First-principles data

Within HISS, V_O with added N near the a-Al2O3/a-In3GaZn2O8 interface (0.6 Å into the a-In3GaZn2O8 from interface 2) (remark: one site in one model; the same calculation in HSE06 missed its lab check) is found to have a +1/0 trap level above the valence band edge of amorphous In3GaZn2O8 of 2.04 eV.